When GdRhTl5 in P4/mmm is calculated with r2SCAN, the formation energy from the elements is -0.21 eV atom⁻¹.
We ran HSE06 on K2MgSbI in P4/nmm and found that its calculated E_gap is 1.83 eV.